compound  space group  case  method  remark  result
gaseous MoOFCl⁻  -  doublet, anion of: chlorofluorooxomolybdenum  ωB97X-D3(BJ)  -  Hirshfeld charge on the Mo atom 0.23 e; Hirshfeld charge on the O atom -0.46 e; Hirshfeld charge on the F atom -0.37 e; Hirshfeld charge on the Cl atom -0.41 e; Hirshfeld spin population on the Mo atom 0.93; Hirshfeld spin population on the O atom -0.03
polar Pca2₁ Hf0.5Zr0.5O2 containing Gd on 6.25% of cation sites together with compensating O-site vacancies on 1.56% of O sites  -  Hf15Zr15Gd2O63 SQS (one configuration), (111) film strained biaxially by -3%, collective polarization reversal, anions crossing the cation planes, Pbcm-mediated  r²SCAN+rVV10  4f levels left out  volume per cation site (at the transition state) 32.37 Å³; computed band gap (at the transition state) 3.84 eV
p(2×1)-O/Mo(110) (0.5 ML, threefold hollow)  -  C atom (bonded to 3 H and N; one of 8 alike) of intact adsorbed Hf(NMe2)4, surface coverage 0.89 nm⁻²  RPBE ΔSCF on r²SCAN+rVV10 geometries  not checked against measurements; partly dissociated, with a bond stretched by over 18%; at best metastable, as a reacted form is lower; the hole is probably overscreened in this small cell; a charge-transfer final state, so the main line may lie higher  core-level C 1s binding-energy shift (relative to C bonded to 3 H and N in gaseous Hf(NMe2)4, after adding the adsorbate-free surface's work function) 0.15 eV
amorphous SiO2 film surface with an areal OH density of 4.1/nm²  -  reaction O-[C2H6ClSi]* + MoO2Cl2 → O-MoOCl2(O[C2H6ClSi])* at a full inhibitor layer of dichlorodimethylsilane (bound by SiMe2Cl2 + H* → SiC2H6Cl* + HCl; 2.8 per nm²), less one molecule per cell,, 1.45 nm² periodic slab model  HSE06-D3(BJ)//r²SCAN+rVV10  not checked against measurements; one patch of a glass that a learned potential made; the slab has a lower form  reaction energy (from the separated reactants to the adsorbed products) -0.51 eV
diamond cubic Si  Fd-3m  Sn on Si's site next to a vacancy of Si, charge -1, spin 1/2, about C2h symmetry, nucleus: Si with 4 Si at 2.35 to 2.36 Å, 3.9 Å from the atom with the most spin, mean of 4 alike  r²SCAN on HSE06 geometries  sensitive to the k-mesh; the isotropic part lacks core polarization  isotropic ²⁹Si hyperfine coupling a -9.42 MHz; axial ²⁹Si hyperfine coupling b (A∥ = a + 2b) -2.35 MHz
HfCp2Me2 adsorbed on bare θ-TaN(0001), ending in Ta  -  not dissociated, surface concentration 1.12E14 cm-2  r²SCAN+rVV10  partly dissociated, with a bond stretched by over 18%; the surface is metastable, as it has a lower form; at best metastable, as a reacted form is lower in r2SCAN+rVV10  net Bader charge on the adsorbate -1.68 e; work function change on adsorption -1.23 eV
bare Ru(0001) surface  -  reaction HfCp(OMe)3 → C8H13HfO3* + H* (by C-H scission; HfCp(OMe)3 = (cyclopentadienyl)trimethoxohafnium) at a full inhibitor layer of acetylacetone (enol) (bound by Hacac → C5H7O2* + ½ H2; 2.5 per nm²), 1.57 nm² periodic slab model  rev-vdW-DF2//r²SCAN+rVV10  not checked against measurements; the inhibitors move aside, over an unknown barrier  transition-state energy (relative to the separated reactants) 0.48 eV; activation barrier (from the adsorbed state) 1.23 eV; shift of the transition-state energy by the inhibitor (inhibited less uninhibited surface, each at its best site) 2.31 eV; reaction energy (from the separated reactants to the adsorbed products) 0.13 eV
a-Si3N4 with 4.3 NH2/nm² and 4.3 NH/nm²  -  reaction Mo(CO)6 → Mo(CO)5* + CO at a full inhibitor layer of butyltrihydroxysilane (bound by Si(nBu)(OH)3 + NH2* → SiC4H11O3* + NH3; 3.4 per nm²), less one molecule per cell,, 1.16 nm² periodic slab model  HSE06-D3(BJ)//r²SCAN+rVV10  not checked against measurements; from a constrained structure, not a true saddle; its edge-sharing tetrahedra may be unusually reactive; one patch of a glass that a learned potential made; the reference layer relaxed to a lower form; the slab has a lower form  transition-state energy (relative to the separated reactants) 0.81 eV; activation barrier (from the adsorbed state) 1.68 eV; shift of the transition-state energy by the inhibitor (inhibited less uninhibited surface, each at its best site) 0.33 eV
t-phase Hf0.5Zr0.5O2 (space group P42/nmc)  -  epitaxially strained to the (101) plane of the polar phase at +3% biaxial strain, in its own lowest-energy orientation, single Hf16Zr16O64 SQS  r²SCAN+rVV10  the tetragonal cell is distorted, and is tetragonal only on average  effective coordination number of Hf 6.3; mean bond length of Hf 2.122 Å; effective coordination number of Zr 6.5; mean bond length of Zr 2.145 Å; effective coordination number of O 3.3; mean bond length of O 2.138 Å
gaseous PdCp  -  name: (cyclopentadienyl)palladium  ωB97M-V without VV10//ωB97X-D3(BJ)  not checked against measurements; a structure keeps a stray imaginary mode  mean static electronic polarizability 12.6 Å³
bare TiN(100)  -  reaction MoCl5 → MoCl4* + Cl* at a full inhibitor layer of butylphosphonic acid (bound by BuPO3H2 → PC4H10O3* + ½ H2; 5.6 per nm²), 1.78 nm² cell, gas at 10 Pa  transition-state theory on rev-vdW-DF2//r²SCAN+rVV10  not checked against measurements; a surface atom is drawn up, over an unknown barrier; from a constrained structure, not a true saddle; with estimated vibrations  log10 of the reaction probability per collision (400 °C) -47.0
inward diffusion of F at the Si-terminated C54-TiSi2(111) surface  -  axes a < b < c, the most weakly bound atom of an adsorbed layer of 10.3 F atoms/nm² (7 per cell), with the others left on the surface, from its most stable site on the surface to that up to 2.15 Å deep  rev-vdW-DF2  not checked against measurements; the clean surface is partly reconstructed; the layer reconstructs the surface, and other reconstructions may be lower; a whole plane shifted sideways, so it may depend on the slab's size; the saddle leads to a state with a displaced host atom  overall barrier (without zero-point energy) 4.18 eV; zero-point correction to the barrier -0.02 eV; rate prefactor (300 °C) 7.2e+12 s⁻¹
melt-quenched amorphous InGaZnO4 (quench rate 3 K/ps)  -  O atom (neighbours Ga at 1.88 Å (which has 3 O), Ga at 1.89 Å (4 O), In at 2.16 Å (5 O); 2.55 Å from the defect) at interstitial H (charge -1; as H on metal; nearest metals Ga at 1.6 Å, In at 2.1 Å, Zn at 2.6 Å, Zn at 3.2 Å and Zn at 3.3 Å)  HSE06 on r²SCAN geometries  such values missed their lab check; a learned potential made the glass; usually not the lowest form at this charge; includes a lasting rearrangement of the glass  quadrupole coupling C_Q of ¹⁷O 5.41 MHz; field-gradient asymmetry η 0.58
free-standing (100) slab of polar orthorhombic (Pca21) ZrO2 with 6 cation layers  -  polar axis along c, 1 HCl adsorbed on each surface per 26 Å² cell  one-shot HSE06 on r²SCAN+rVV10 orbitals and geometries  not checked against measurements; sensitive to the arrangement of H; the k-mesh can miss a band edge  ionisation energy (mean of both faces) 8.50 eV; electron affinity (mean of both faces) 3.48 eV; computed band gap (counting any surface states) 5.02 eV
aqueous [Si(C6H4NO2)(OH)4]⁻  -  octahedral, singlet, ligand bound by 1 carboxyl O and 1 ring N; ligand, in any protonation state: picolinate  B3LYP-D4/C-PCM with no outer waters  -  highest harmonic wavenumber 3835 cm-1
hydroxylated bixbyite Y2O3(111), with 3.1 bridging OH per nm²  -  C atom (in C6H6N; bonded to H and 2 C; C-C 1.39 to 1.40 Å) of the adsorbed product of the step OH* + aniline → NHPh* + H2O, coverage 0.52 per nm²  r²SCAN ΔSCF on r²SCAN+rVV10 geometries  its lab check passed, but had no case like this; the product may have lower forms  core-level C 1s binding energy (from the vacuum level of the adsorbate-free surface, calibrated to one measured line) 288.39 eV